DFT-PBEsol predicts that RuPSe (space group P2_1/c, no. 14) (at a pressure of 9 GPa) has an atomic volume of 15.3 Å³ per atom. PET-OMAD-S (machine-learned potential) predicts that Al3ScN4 (space group Amm2, no. 38) (under uniaxial strain of -1.6% in the [010] direction) has an atomic volume of 11.3 Å³ per atom.